DFT results

cubic Sc2O3 [Ia-3] by GGA-PBEsol (remark: doubtful) → mean distance to the nearest neighbour 2.080 Å, lattice constant a 9.788 Å, mean distance from the Sc site to its 6 nearest neighbours 2.109 Å [lab value: a = 9.79 Å (D5_3 (bixbyite type))]
ThNi$_2$Ge$_2$ [I4/mmm] by AM05 → volume 16.4 Å³/atom
Mo2S3Se [P3m1], +1% uniaxial strain along [1-100], other dimensions held by PBE+D3(BJ) → energy relative to the unstrained cell 1.064 meV/atom, uniaxial stress, positive in tension 2.132 GPa
ScTaSbP [P-6m2] by PET-OMat-S (machine-learned potential) → bulk modulus 108 GPa
Li2BiNbO6 [R3] by GGA-PBEsol (remark: doubtful) → hole mass (harmonic mean over directions) 2.212 m_e
TaNb3N4 [Pmm2], +1.5% biaxial strain in the (001) plane by GGA-PBEsol (remark: without LO-TO splitting) → highest zone-center phonon 584 cm-1
Sn2Pt2S7Se [Cm], -2% uniaxial strain along [010] by PET-OMAD-S (machine-learned potential) → volume 21.9 Å³/atom
CsCuZrN$_2$ [P$\bar{4}$m2] by PET-MAD-S 1.6 (machine-learned potential) → elastic constant C44 7.39 GPa